formula	symmetry	system	theory	result
Si3Ge2Sn	Pm	In substituting for Si (site 5 of 6), 1 in 12	hybrid DFT (HSE06)	calculated largest energy gap near the Fermi level 0.302 eV; calculated ε(lowest unoccupied) − ε(highest occupied) 0.000 eV
BaPdGe<sub>2</sub>	R-3m, no. 166	-	MACE-MPA-0 (machine-learned potential)	volume per atom 24 Å3/atom